## HfTi$_2$VSe$_8$ (No. 10)
PBEsol results
mean distance from the Se site to its 3 nearest neighbours: 2.537 Å

## H$_3$Cu$_2$O$_3$Cl (No. 166), +0.8% biaxial strain in the (10-10) plane
PBEsol results
density of states within about 0.4 eV of the Fermi level: 0.415 states/eV per atom
energy relative to the unstrained cell: 0.265 meV/atom
mean in-plane stress, positive in tension: 0.732 GPa

## D022 MoAl$_3$
MACE-MPA-0 (machine-learned potential) results
shear modulus (Hill average): 81.87 GPa
Young's modulus (Hill average): 208.2 GPa
elastic constant C11: 225.9 GPa
elastic constant C12: 187.9 GPa
elastic constant C13: 55.75 GPa
elastic constant C33: 316.7 GPa

## AlB$_7$P$_8$ (No. 187), at 2 GPa
PBEsol+D3 results
computed band gap: 0.00 eV

## VOBrI, sheet, on the lattice of NbOBrI
HSE06 results
ionization energy: 6.51 eV

## Zr$_3$GeO$_8$ (No. 121), -1% uniaxial strain along [100]
PBE results
lattice constant c: 10.58 Å
density: 5.896 g/cm³
mean distance to the nearest neighbour: 1.958 Å
shortest distance from Zr to its first shell of neighbours: 2.046 Å
longest distance from Zr to its first shell of neighbours: 2.224 Å
measured: unstrained Zr3GeO8 (I-42m): a = 5.005, c = 10.55 Å (neutron diffraction)

## YInN$_2$ (No. 12), C2/m order
PBEsol results
energy relative to the Cm order: 20.78 meV/atom

## KScPb$_2$O$_6$ (No. 38), at 10 GPa
MACE-MPA-0 (machine-learned potential) results
volume: 14.4 Å³ per atom